Simulation summary

| crystal | space group | system | functional | result |
|---|---|---|---|---|
| ScHfCu₂ | No. 123 | under uniaxial strain of +1% in the [100] direction, other dimensions fixed | MACE-MPA-0 (machine-learned potential) | strain energy per atom 0.722 meV per atom; uniaxial stress σ (positive in tension) 1.339 GPa |
| LiBO2 | P21/c | -1.5% uniaxial strain along [001] | GGA-PBEsol | strain energy per atom 0.506 meV per atom; uniaxial stress σ (positive in tension) -0.613 GPa |
| HfMoO₅ | No. 12 | under uniaxial strain of -2.4% in the [100] direction, other dimensions fixed | GGA-PBEsol | strain energy per atom 7.284 meV per atom; uniaxial stress σ (positive in tension) -7.125 GPa |
| PbZnSSe | No. 156 | +0.75% strain applied along the [11̄00] axis | MACE-MPA-0+D3(BJ) (machine-learned potential) | strain energy per atom 0.171 meV per atom; uniaxial stress σ (positive in tension) 0.290 GPa |
| MgSiO3 | Cm | -0.75% biaxial strain in the (100) plane | rigid-ion Morse (force field) | strain energy per atom 0.623 meV per atom; average in-plane normal stress (+ tensile, − compressive) -1.321 GPa |
| Al₂PSb | No. 160 | under +2.4% shear between [11̄00] and [112̄0] | GGA-PBE | strain energy per atom 1.747 meV per atom; tangential stress 0.922 GPa |
| SnPbSi₄Ge₆ | No. 6 | (010)-plane biaxial strain: -4.5% | PET-OMat-S (machine-learned potential) | strain energy per atom 42.47 meV per atom; average in-plane normal stress (+ tensile, − compressive) -6.181 GPa |
| CuZr | No. 221 | +1% strain applied along the [110] axis | EAM (force field) | strain energy per atom 0.839 meV per atom; uniaxial stress σ (positive in tension) 1.590 GPa |
| Ga₇AlP₈ | No. 156 | biaxially strained by -3% in the (0001) plane, cell otherwise fixed | GFN1-xTB (tight binding) | strain energy per atom 23.12 meV per atom; average in-plane normal stress (+ tensile, − compressive) -5.935 GPa |
| MgZnO₂ | No. 156 | biaxially strained by +3% in the (0001) plane, cell otherwise fixed | vdW-DF-C09 | strain energy per atom 19.75 meV per atom; average in-plane normal stress (+ tensile, − compressive) 8.213 GPa |
| Sn₃S₅Se | No. 156 | (0001)-plane biaxial strain: -0.75% | PET-MAD-S 1.6+D3(BJ) (machine-learned potential) | strain energy per atom 1.334 meV per atom; average in-plane normal stress (+ tensile, − compressive) -1.230 GPa |
| SrSi2 | P4132 | +0.75% biaxial strain in the (001) plane | SevenNet-0 (machine-learned potential) | strain energy per atom -0.076 meV per atom; average in-plane normal stress (+ tensile, − compressive) -0.084 GPa |
| Rb2GeS3 | C2/m | +1.5% biaxial strain in the (001) plane | AM05 | strain energy per atom 1.426 meV per atom; average in-plane normal stress (+ tensile, − compressive) 0.414 GPa |
| vacancy-ordered double perovskite Rb₂SnCl₆ | - | under uniaxial strain of +3% in the [110] direction, other dimensions fixed | MACE-MPA-0 (machine-learned potential) | strain energy per atom 1.168 meV per atom; uniaxial stress σ (positive in tension) 0.373 GPa |
| Zr₃Si₃N₈ | No. 174 | biaxially strained by +1.6% in the (0001) plane, cell otherwise fixed | PET-MAD-S 1.6 (machine-learned potential) | strain energy per atom 6.197 meV per atom; average in-plane normal stress (+ tensile, − compressive) 4.663 GPa |
| Si₃C₂Sn | No. 156 | (0001)-plane biaxial strain: -2.4% | PET-OMat-S (machine-learned potential) | strain energy per atom 11.07 meV per atom; average in-plane normal stress (+ tensile, − compressive) -4.622 GPa |
| zinc-blende SiGe | F-43m | +1% biaxial strain in the (001) plane, other dimensions held | GFN1-xTB (tight binding) | strain energy per atom 2.428 meV per atom; average in-plane normal stress (+ tensile, − compressive) 1.617 GPa |
| Fe3PdNi2 | C2/m | +2% biaxial strain in the (001) plane | PET-OMat-S (machine-learned potential) | strain energy per atom 7.782 meV per atom; average in-plane normal stress (+ tensile, − compressive) 5.003 GPa |
| K2CO3 | P63/mmc | -3% uniaxial strain along [0001] | GGA-PBE | strain energy per atom 1.217 meV per atom; uniaxial stress σ (positive in tension) -0.594 GPa |
| PdAuSn₈ | No. 21 | (001)-plane biaxial strain: -0.75% | MACE-MPA-0 (machine-learned potential) | strain energy per atom 0.719 meV per atom; average in-plane normal stress (+ tensile, − compressive) -0.608 GPa |
| Ba₂ZrTiO₆ | No. 225 | (001)-plane biaxial strain: +4.5% | PET-OMAD-S+D3(BJ) (machine-learned potential) | strain energy per atom 52.19 meV per atom; average in-plane normal stress (+ tensile, − compressive) 12.86 GPa |
| WSSe | No. 164 | +2.4% strain applied along the [11̄00] axis | GFN1-xTB (tight binding) | strain energy per atom 5.657 meV per atom; uniaxial stress σ (positive in tension) 4.108 GPa |
| MnFe₂CoNi₈ | No. 25 | (010)-plane biaxial strain: +1.6% | PET-OMat-S (machine-learned potential) | strain energy per atom 3.866 meV per atom; average in-plane normal stress (+ tensile, − compressive) 3.367 GPa |
| CuIn2SnO6 | P-6m2 | -0.5% biaxial strain in the (0001) plane | CHGNet 0.3.0 (machine-learned potential) | strain energy per atom 0.475 meV per atom; average in-plane normal stress (+ tensile, − compressive) -1.191 GPa |